DFT results

Hf3GeO8 (P-42m) (on the lattice of Hf3ZrO8) was studied in GGA-PBE, where its electron effective mass m* equals 1.01 m0.

As measured, unstrained Sb2Se3 (Pnma) has an electron mass of 2.2 m_e. Sb2Se3 (Pnma, No. 62) (+2% uniaxial strain along [010]) was studied in LDA (remark: doubtful), where its electron effective mass m* equals 0.26 m0.

Pb4Mg2S5Se (P3m1, No. 156) was studied in GGA-PBE, where its electron effective mass m* equals 0.55 m0.

BaTe2 (I4/mcm) (+1% biaxial strain in the (001) plane) was studied in r²SCAN, where its electron effective mass m* equals 0.38 m0.

A freestanding sheet of Hf2TeSeS2 was studied in r²SCAN, where its electron effective mass m* equals 0.41 m0.

beta-ZnP2 (P21/c) was studied in PBE+D3, where its electron effective mass m* equals 0.29 m0.

Sc3LuLa4O12 (P-1, No. 2) (+4.5% shear strain between [010] and [100]) was studied in GGA-PBEsol, where its electron effective mass m* equals 1.38 m0.

TiPbSr2O6 (P4mm, No. 99) was studied in GGA-PBE, where its electron effective mass m* equals 0.34 m0.